Calculated properties

| Compound | Symmetry | expt. | Method | Result |
|---|---|---|---|---|
| zinc phosphorus triselenide | P-31m, trigonal | - | r2SCAN | electron density-of-states effective mass 0.21 m_0; electron effective mass in the lightest direction 0.15 m_0; effective electron mass m$_{n}$* in the direction of largest mass 0.45 m_0; splitting between the lowest and next conduction bands at the conduction band minimum 1.06 eV; density of states effective mass of holes m$_{dh}$ 0.98 m_0; minimum eigenvalue of the hole effective-mass tensor 0.42 m_0 |
| alpha-PdCl2 | Pnnm | - | r2SCAN+rVV10 | electron density-of-states effective mass 2.17 m_0; electron effective mass in the lightest direction 0.46 m_0; effective electron mass m$_{n}$* in the direction of largest mass 6.42 m_0; splitting between the lowest and next conduction bands at the conduction band minimum 0.60 eV; density of states effective mass of holes m$_{dh}$ 3.26 m_0; minimum eigenvalue of the hole effective-mass tensor 1.67 m_0 |
| LiMnSb | P4/nmm | - | r2SCAN | electron density-of-states effective mass 1.29 m_0; electron effective mass in the lightest direction 0.60 m_0; effective electron mass m$_{n}$* in the direction of largest mass 0.97 m_0; splitting between the lowest and next conduction bands at the conduction band minimum 0.00 eV; density of states effective mass of holes m$_{dh}$ 1.72 m_0; minimum eigenvalue of the hole effective-mass tensor 0.66 m_0 |
| thallium tantalum sulfide (TlTaS$_{3}$) | Pnma, orthorhombic | - | r2SCAN+rVV10 | electron density-of-states effective mass 1.87 m_0; electron effective mass in the lightest direction 0.33 m_0; effective electron mass m$_{n}$* in the direction of largest mass 3.52 m_0; splitting between the lowest and next conduction bands at the conduction band minimum 0.14 eV; density of states effective mass of holes m$_{dh}$ 1.39 m_0; minimum eigenvalue of the hole effective-mass tensor 0.98 m_0 |
| barium lead selenide (Ba$_{3}$PbSe$_{4}$) | Pm-3m, cubic | - | r2SCAN+rVV10 | electron density-of-states effective mass 0.85 m_0; electron effective mass in the lightest direction 0.22 m_0; effective electron mass m$_{n}$* in the direction of largest mass 0.22 m_0; splitting between the lowest and next conduction bands at the conduction band minimum 0.00 eV; density of states effective mass of holes m$_{dh}$ 0.54 m_0; minimum eigenvalue of the hole effective-mass tensor 0.40 m_0 |
| Sr2Mn2OSe2F2 | I4/mmm | - | r2SCAN | electron density-of-states effective mass 2.60 m_0; electron effective mass in the lightest direction 0.85 m_0; splitting between the lowest and next conduction bands at the conduction band minimum 0.02 eV; density of states effective mass of holes m$_{dh}$ 5.19 m_0; minimum eigenvalue of the hole effective-mass tensor 1.27 m_0; separation ΔE between the top valence band and the next lower band at the hole band edge 1.10 eV |
| KAg3S2 | P-3m1 | - | r2SCAN+rVV10 | electron density-of-states effective mass 0.60 m_0; electron effective mass in the lightest direction 0.33 m_0; effective electron mass m$_{n}$* in the direction of largest mass 0.43 m_0; splitting between the lowest and next conduction bands at the conduction band minimum 0.97 eV; density of states effective mass of holes m$_{dh}$ 1.23 m_0; minimum eigenvalue of the hole effective-mass tensor 0.57 m_0 |
| Bi2InS4Cl | C2/m | - | r2SCAN+rVV10 | electron density-of-states effective mass 0.78 m_0; electron effective mass in the lightest direction 0.34 m_0; effective electron mass m$_{n}$* in the direction of largest mass 1.20 m_0; splitting between the lowest and next conduction bands at the conduction band minimum 0.46 eV; density of states effective mass of holes m$_{dh}$ 3.28 m_0; minimum eigenvalue of the hole effective-mass tensor 1.01 m_0 |
| zinc hexathiohypodiphosphate | C2/m, monoclinic | - | r2SCAN | electron density-of-states effective mass 0.39 m_0; electron effective mass in the lightest direction 0.26 m_0; effective electron mass m$_{n}$* in the direction of largest mass 0.93 m_0; splitting between the lowest and next conduction bands at the conduction band minimum 1.32 eV; density of states effective mass of holes m$_{dh}$ 2.04 m_0; minimum eigenvalue of the hole effective-mass tensor 0.54 m_0 |
| mercury aluminum oxide (HgAl$_{2}$O$_{4}$) | Fd-3m, cubic | - | r2SCAN | electron density-of-states effective mass 0.26 m_0; electron effective mass in the lightest direction 0.27 m_0; effective electron mass m$_{n}$* in the direction of largest mass 0.27 m_0; splitting between the lowest and next conduction bands at the conduction band minimum 3.00 eV; density of states effective mass of holes m$_{dh}$ 5.46 m_0; minimum eigenvalue of the hole effective-mass tensor 1.16 m_0 |
| cuprous iodide | P4/nmm, tetragonal | CuI (F-43m): hole mass 1.4 m_e (from emission band temperature shift, exciton-electron collision emission); CuI (γ, zincblende, F-43m): electron mass 0.3 m_e | r2SCAN | electron density-of-states effective mass 0.24 m_0; electron effective mass in the lightest direction 0.24 m_0; effective electron mass m$_{n}$* in the direction of largest mass 0.25 m_0; splitting between the lowest and next conduction bands at the conduction band minimum 1.49 eV; density of states effective mass of holes m$_{dh}$ 1.89 m_0; minimum eigenvalue of the hole effective-mass tensor 0.66 m_0 |
| lead carbodiimide | Pnma, orthorhombic | - | r2SCAN+rVV10 | electron density-of-states effective mass 0.89 m_0; electron effective mass in the lightest direction 0.45 m_0; effective electron mass m$_{n}$* in the direction of largest mass 0.65 m_0; splitting between the lowest and next conduction bands at the conduction band minimum 0.00 eV; density of states effective mass of holes m$_{dh}$ 4.48 m_0; minimum eigenvalue of the hole effective-mass tensor 0.44 m_0 |